Simulation summary

Compound  Case  Method  Remark  Stable charge state q for EF anywhere in the Si0.75Ge0.25 band gap [e]
Si dangling bond (backed by three O) with Al in place of the Si near the interface of SiO2 on Si0.75Ge0.25(110) strained to Si  4.3 Å into the amorphous SiO2 from interface 2  HISS  one site in one model; shallow levels aren't counted  0.00